* Li2WO4 (space group Cmcm, #63): DFT (PBE) density 5.01 g/cm³, energy above competing phases 57 meV/atom, cohesive energy 5.66 eV/atom
* NaMnSbO4 (space group P4/nmm): r²SCAN+U density 4.89 g/cm³, energy above competing phases 141 meV/atom
* LaAlMo2O6 (space group C2/m, #12): DFT (r2SCAN) density 5.75 g/cm³, cohesive energy 6.20 eV/atom
* Ba2NH (space group R-3m, #166): DFT (PBE) density 4.96 g/cm³, energy above competing phases -12 meV/atom, cohesive energy 3.34 eV/atom
* O3-NaVS2: DFT (r2SCAN) density 3.19 g/cm³, energy above competing phases -55 meV/atom, cohesive energy 4.24 eV/atom
* HfZrSi2Se2 (space group P4/nmm, #129): DFT (r2SCAN) density 7.19 g/cm³, energy above competing phases 1 meV/atom, cohesive energy 5.56 eV/atom, states at Fermi level 0.08 per eV per atom
* MnS3 (space group Im-3): DFT (PBE) density 4.06 g/cm³, energy above competing phases 126 meV/atom, cohesive energy 3.58 eV/atom, states at Fermi level 0.29 per eV per atom
* Pb4Y3F17 (space group R-3, #148): r²SCAN+rVV10 density 7.16 g/cm³, energy above competing phases -22 meV/atom, cohesive energy 5.28 eV/atom
* TlAl3Te5 (space group P2_1, #4): r²SCAN+rVV10 density 5.11 g/cm³, cohesive energy 3.39 eV/atom
* VMnAs (space group P-62m, #189): DFT (LDA) density 8.13 g/cm³, states at Fermi level 0.92 per eV per atom
* Mg2Ni3GaO8 (space group R3m, #160): DFT (r2SCAN) density 5.09 g/cm³, cohesive energy 4.87 eV/atom
* MoSiAs (space group P4/nmm, #129): DFT (r2SCAN) density 7.17 g/cm³, cohesive energy 4.64 eV/atom, states at Fermi level 0.556 per eV per atom